Computed values

Crystal & Space group & System & Method & Result \\
\hline
Nb$_{5}$Mn$_{4}$Co & P4/mmm, #123 & - & PET-OMat-S (machine-learned potential) & E$_{form}$ -0.1 eV/atom \\
Cs4CdSc2Cl12 & R-3m & +3.38% shear strain between [11-20] and [1-100] & PBEsol & calculated direct band gap 3.620 eV \\
Zr4HfC4 & I4/m & - & PET-OMAD-S (machine-learned potential) & mean atomic volume 14 Å3/atom \\
ScNiCr$_{2}$O$_{6}$ & R3, #146 & -2.4% strain applied along the [11$\bar{2}$0] axis & r2SCAN & mean atomic volume 10 Å3/atom \\